the reaction CHCCHCHCHCC* → CCCHCHCHCC* + H* on Rh(100)
functional: harmonic transition-state theory on RPBE//rev-vdW-DF2
log10 of the forward rate constant in s⁻¹ (200 °C): 4.1
log10 of the forward rate constant in s⁻¹ (300 °C): 5.7
log10 of the forward rate constant in s⁻¹ (400 °C): 6.8
log10 of the backward rate constant in s⁻¹ (300 °C, per site at unit coverages): 7.3

reaction AlH(Cp)* → AlH* + (Cp)* on Al/Cu-terminated θ-CuAl2(101)
functional: harmonic transition-state theory on RPBE//rev-vdW-DF2
remark: DFT didn't follow the whole path
log10 of the forward rate constant in s⁻¹ (200 °C): 1.8
log10 of the forward rate constant in s⁻¹ (300 °C): 3.6
log10 of the forward rate constant in s⁻¹ (400 °C): 4.8
log10 of the backward rate constant in s⁻¹ (300 °C, per site at unit coverages): 7.6

CH3CH2OH(ads) → CH3CH2O(ads) + H(ads) on MeCp-covered Ir(111) (1.9 MeCp/nm²), 1.61 nm² cell
functional: harmonic transition-state theory on RPBE//rev-vdW-DF2
remark: the reactant is unbound in this method, so this means little
log10 of the forward rate constant in s⁻¹ (200 °C): 6.8
log10 of the forward rate constant in s⁻¹ (300 °C): 7.7
log10 of the forward rate constant in s⁻¹ (400 °C): 8.4

dissociation of adsorbed RuCl2(CO)3 into adsorbed RuCl(CO)3 and Cl on C2H5-precovered Ru(0001) (3.9 C2H5 per nm²), 1.02 nm² cell
functional: harmonic transition-state theory on r²SCAN+rVV10//rev-vdW-DF2
remark: the same calculation in rev-vdW-DF2 missed its lab check on clean surfaces' barriers; the saddle has no imaginary mode on a rigid slab; the layer rearranges into a higher form than its reference, and a lower one may exist; may be too fast, as any rise to the separated fragments isn't counted
log10 of the forward rate constant in s⁻¹ (200 °C): 8.7
log10 of the forward rate constant in s⁻¹ (300 °C): 9.3
log10 of the forward rate constant in s⁻¹ (400 °C): 9.8
log10 of the reaction probability per collision from the gas (300 °C, if the layer doesn't block it): 0.0

reaction MoHCp(CO)3* → MoHCp(CO)2* + CO* on Mo(110) precovered with 9.1 NH per nm², 1.75 nm² cell
functional: harmonic transition-state theory on r²SCAN+rVV10//rev-vdW-DF2
remark: the same calculation in rev-vdW-DF2 missed its lab check on clean surfaces' barriers; an adsorbed state may be short-lived; it may split as it lands; the layer has a lower arrangement that the search missed; may be too fast, as any rise to the separated fragments isn't counted
log10 of the forward rate constant in s⁻¹ (200 °C): 9.8
log10 of the forward rate constant in s⁻¹ (300 °C): 10.4
log10 of the forward rate constant in s⁻¹ (400 °C): 10.8

elementary step AlH(CH3)* + * → Al(CH3)* + H* on NiAl(100) with Al termination
functional: harmonic transition-state theory on RPBE//rev-vdW-DF2
log10 of the forward rate constant in s⁻¹ (200 °C): 9.9
log10 of the forward rate constant in s⁻¹ (300 °C): 10.5
log10 of the forward rate constant in s⁻¹ (400 °C): 10.9
log10 of the backward rate constant in s⁻¹ (300 °C, per site at unit coverages): 7.2